DFT results

When thermal ALD of CuAl2 on Al-terminated θ-CuAl2(001) from Cu(acac)2, then Al(C2H5)3 (doses: 10 Pa for 2 s then 100 Pa for 10 s, with 5 s purges, acac: acetylacetonate) is calculated with a mean-field microkinetic model on optB88-vdW//rev-vdW-DF2 (worse than guessing on published processes) (remark: this model missed its lab check; the precursor already loosens a ligand as it lands; the model has no sink for the precursor's carbon, so any that stays limits growth; saturation is unsure, as dense layers rebuild the surface; no growth of CuAl2, with solid Al2O3 favoured; that may be false, as this functional puts deposition too far uphill; the co-reactant alone keeps depositing its own metal), the net GPC (Al, 300 °C) is 0.00 atoms/nm² and the net GPC (Cu, 300 °C) is 0.00 atoms/nm².
We ran HSE06 on r2SCAN+rVV10 geometries on GaN (wurtzite), Zn content 8.33% and Hf content 8.33% of cation sites ((0001) film at -2% biaxial strain, one quasi-random Ga40Zn4Hf4N48 cell) (remark: this method missed its lab check) and found that its calculated Eg (counting any defect levels) is 2.93 eV.
When hydrogen incorporated on the oxygen sublattice (HO) in wurtzite beryllia is calculated with r2SCAN meta-GGA (remark: may be far off, from a poor partition), the Q_Bader(H), q = +1 is -0.83 e and the Q_Bader(H), q = -1 is -1.05 e.
We ran r2SCAN-D4//ωB97X-D3(BJ) on the reaction MgI(OH)(g) + e⁻ → MgI(g) + OH⁺(g) + 2e⁻ (remark: not checked against measurements) and found that its thermodynamic threshold energy at 0 K is 17.41 eV.
When the reaction cyclo[CH2CH2CHCHCH]* → CpH* + H* on Sc/Si-terminated ScSi(010) (axes c < a < b) is calculated with harmonic transition-state theory on rev-vdW-DF2 (remark: this method missed its lab check on barriers; the barrier may be too low, as DFT didn't follow the whole path), the log10(kf/s⁻¹) at 200 °C is 5.8, the log10(kf/s⁻¹) at 300 °C is 6.9, the log10(kf/s⁻¹) at 400 °C is 7.8 and the log10 of the site-normalized backward rate constant in s⁻¹ at unit coverages, 300 °C is 6.4.
We ran rev-vdW-DF2 on Ru(CH2CHCHCH2)(PhEt) adsorbed on Ru(10-15) (PhEt: ethylbenzene) (remark: this method missed its lab check on binding energies) and found that its ΔG of adsorption at 200 °C and a pressure of 10 Pa, harmonic adsorbate model is -3.28 eV, its ΔG of adsorption at 300 °C and a pressure of 10 Pa, harmonic adsorbate model is -3.01 eV and its ΔG of adsorption at 400 °C and a pressure of 10 Pa, harmonic adsorbate model is -2.74 eV.
We ran rev-vdW-DF2 on cyclo[CH2CH2CH2CH2CH] adsorbed on Al-terminated γ-TiAl(110) and found that its d(C_ads–Al_surf), shortest is 2.04 Å and its maximum C–C bond distance in the adsorbate is 1.55 Å.
We ran HSE06 on r2SCAN geometries on an O atom (neighbours Ga at 1.82 Å (which has 3 O), Zn at 1.97 Å (5 O), In at 2.04 Å (5 O); 3.41 Å from the defect) at an O vacancy holding one H (charge 0; as H on metal; the missing O was bonded to 1 In, 2 Ga and 1 Zn; nearest metals Ga at 1.7 Å, Ga at 1.9 Å, Zn at 1.9 Å, In at 2.6 Å and Ga at 3.2 Å) in amorphous In-Ga-Zn-O (In:Ga:Zn = 1:3:6) (remark: a learned potential made the glass; this form is never the stable one in HSE06) and found that its s contribution to the local spin moment in the PAW sphere is 0.003 electrons and its atomic p spin population (PAW sphere) is 0.056 electrons.
We ran ωB97M-V/SMD//B3LYP-D4 on Si–Si bond breaking by HF attack on SiH2(OH)-SiH2SiH3 in water (cluster model for Si) (3 further explicit waters, etchant at 1 mol/L, associative path) (remark: this method missed its lab check) and found that its electronic energy of the reactant complex relative to the isolated reactants is -31.3 kJ mol⁻¹, its electronic energy of the first transition state (Si–F bond formation with hydrogen transfer) with respect to the isolated reactants is -3.2 kJ mol⁻¹, its electronic energy of intermediate 1 (adduct) referenced to the infinitely separated reactants is -12.6 kJ mol⁻¹, its electronic energy of transition state 2, where the silicon–silicon bond breaks, relative to infinitely separated reactants is 23.9 kJ mol⁻¹, its ΔE_elec of INT2 (bond broken, new group on the center) vs. separated reactants is 6.9 kJ mol⁻¹ and its electronic energy of TS3 (H transfer) relative to the separated reactants is 10.1 kJ mol⁻¹.
When the reactant complex of the gas-phase abstraction IrH(CO)4 + H → Ir(CO)4 + H2 (doublet) is calculated with ωB97X-D3(BJ), the iridium–hydrogen distance for the bond that the reaction cleaves is 1.62 Å, the Mayer bond order of the reaction's scissile Ir–H bond is 0.75, the hydrogen–hydrogen distance for the bond formed by the reaction is 3.19 Å and the bond order (Mayer) of the H-H bond created by the reaction is 0.00.
We ran r2SCAN meta-GGA on amorphous indium gallium zinc oxide (In:Ga:Zn = 2:1:1 in atomic ratio) with interstitial hydrogen (charge -1, as a hydroxyl whose O is bonded to Ga at 2.02 Å, In at 2.19 Å, In at 2.29 Å, with the next O 1.45 Å from H) (remark: a learned potential made the glass; this method's wavenumbers just missed their lab check) and found that its harmonic O–H bond-stretching wavenumber is 2242 1/cm, its O–H distance is 1.043 Å and its Bader atomic charge of H is 0.63 e.
When the reaction AsH3(g) → AsH2* + H* (dissociative adsorption) at two bonded surface atoms (bare Si and bare Si) on otherwise hydrogen-covered silicon (110) surface (1.25 nm² cell) is calculated with HSE06-D3(BJ)//r2SCAN+rVV10 with a ωB97M-V cluster correction (remark: r2SCAN+rVV10 missed its lab check on barriers), the activation energy from the adsorbed state is 0.72 eV, the ΔE‡ measured from the infinitely separated reactants is -0.16 eV and the reverse activation energy is 2.46 eV.